[PET-OMat-S (machine-learned potential)] tetragonal Ta-W compound Ta2W (space group I4/mmm, no. 139): volume = 17 Å³ per atom